Simulation summary

At the GGA-PBEsol level, amorphous Cu20Al80 (a-Cu20Al80) (from a melt-quench simulation) (remark: a learned potential made the glass) shows a density of 3.63 g/cm³.